Formula & Space group & Case & Method & Remark & WF [eV] \\
\hline
(110) Co$_{2}$FeNi$_{3}$ surface & P4mm & film 6.9 angstroms in thickness & AM05 & - & 4.44 \\
BaCuNiAs2 & I-4m2 & (100) surface, 8.4 Å film & PBE & - & 3.83 \\
(010) TiW$_{2}$ surface & Cmmm & film 20.2 angstroms in thickness & r²SCAN & - & 4.63 \\
(010) C$_{2}$SiW surface & Pmn2$_{1}$ & film 13.3 angstroms in thickness & PBEsol & - & 4.48 \\
PdAs$_{2}$ (palladium diarsenide) & C2/c & (001) face, film 8.0 angstroms in thickness & LDA & - & 4.95 \\
Cd$_{3}$Mg & - & (111) film, around 10 angstroms thick, outermost cadmium swapped out for indium & PBE & doubtful & 3.80 \\
(100) CoSi$_{2}$TiZr surface & I$\bar{4}$m2 & film 5.6 angstroms in thickness & PBEsol & - & 4.06 \\
(101) CoMo surface & P4/mmm & film 12.8 angstroms in thickness & PBEsol & - & 5.11 \\
(010) Nb$_{3}$Si$_{8}$W surface & Immm & film 8.1 angstroms in thickness & PBE & - & 4.22 \\
(100) AuIn$_{2}$ surface & P4/nmm & film 3.5 angstroms in thickness & r²SCAN+rVV10 & - & 4.10 \\
SnCu & - & (10-10) film, about 11 Å thick, with Al for the outermost Sn & LDA & - & 4.40 \\
S$_{3}$SiZn & R3m & sheet, 3L & PBEsol & doubtful & 6.42 \\